Cu2Co8Ni (C2/m) by EAM (force field) → compression modulus 169 GPa
ordered Ga0.625Al0.375As0.5Sb0.5 (Cm, monoclinic) by PET-OMat-S (machine-learned potential) → compression modulus 53 GPa
Cr3Si-type PtTi3 by MACE-MPA-0 (machine-learned potential) → compression modulus 187 GPa
AsLa8P3Se4 (C2, monoclinic) by PET-OMAD-S (machine-learned potential) → compression modulus 68 GPa
ordered ZnS0.25Te0.75 (Cm, monoclinic) by DFT-PBEsol → compression modulus 55 GPa
C2InSiZr4 (P-6m2, hexagonal) by PET-OMat-S (machine-learned potential) → compression modulus 123 GPa
S2TeZn3 (P63mc, hexagonal) by DFT-PBEsol → compression modulus 65 GPa
PdPt4V5 (P4/mmm, tetragonal) by MACE-MPA-0 (machine-learned potential) → compression modulus 226 GPa
LaIrRhSnP (P4/nmm) by DFT-PBEsol → compression modulus 158 GPa
BaAg2BiAs (P4/nmm) by DFT (r2SCAN) → compression modulus 56 GPa
PdPtScZn (I-4m2, tetragonal) by PET-OMAD-S (machine-learned potential) → compression modulus 150 GPa
Pd8Sb2Sn (C2/m, monoclinic) by DFT-PBEsol → compression modulus 157 GPa
FeGaHfIr (F-43m, cubic) by DFT-PBEsol → compression modulus 220 GPa
GeSe3Sn2Te (Cm, monoclinic) by DFT-PBEsol → compression modulus 47 GPa
Al2CoRu (Cmmm, orthorhombic) by DFT-PBEsol (remark: doubtful: it relaxed to a cell whose proportions differ from the given one's by over 8%) → compression modulus 203 GPa
Cu2P (Fm-3m, cubic) by DFT-PBEsol → compression modulus 137 GPa
Nb2RuV3 (Cmmm, orthorhombic) by PET-OMAD-S (machine-learned potential) → compression modulus 186 GPa
CaP2Pd4 (P42/mnm, tetragonal) by MACE-MPA-0 (machine-learned potential) → compression modulus 117 GPa
In2Ga3As4Sb (I-4m2) by PET-MAD-S 1.6+D3(BJ) (machine-learned potential) → compression modulus 59 GPa
CuFePd2 (I4/mmm, tetragonal) by EAM (force field) → compression modulus 163 GPa
Ga3BNP3 (Cm) by DFT-PBEsol → compression modulus 118 GPa
NiPd5InSn (Amm2) by MACE-MPA-0 (machine-learned potential) → compression modulus 135 GPa
Pd9GaSn2 (P4/mmm) by PET-MAD-S 1.6 (machine-learned potential) → compression modulus 143 GPa
Ni2Co3RuSi4 (P2/m) by MACE-MPA-0 (machine-learned potential) → compression modulus 203 GPa
TiAlCl6 (R-3) by MACE-MPA-0 (machine-learned potential) → compression modulus 29 GPa
CoGe2Mo2Ni (Pmc21, orthorhombic) by PET-OMat-S (machine-learned potential) → compression modulus 208 GPa
AlFe9Ga2 (Immm, orthorhombic) by PET-OMat-S (machine-learned potential) → compression modulus 114 GPa
ordered Ga2SiTe0.5Se0.5 (I-4, tetragonal) by hybrid DFT (HSE06) → compression modulus 59 GPa
MoW3Rh8 (Cm) by DFT-PBEsol → compression modulus 315 GPa
NaSe (P63/mmc, hexagonal) by DFT (r2SCAN) → compression modulus 25 GPa
ordered Ga0.2Al0.8As0.4Sb0.6 (I-4m2, tetragonal) by PET-OMat-S+D3(BJ) (machine-learned potential) → compression modulus 59 GPa
FeNbTa4 (C2/m, monoclinic) by DFT-PBEsol → compression modulus 215 GPa